Calculated properties

Ni(SH)Br (space group Pmn2$_1$)
functional: r2SCAN+rVV10
E$_f$: -0.46 eV atom⁻¹

TlYNbO$_2$ (space group P1)
functional: r2SCAN meta-GGA
E$_f$: -2.25 eV atom⁻¹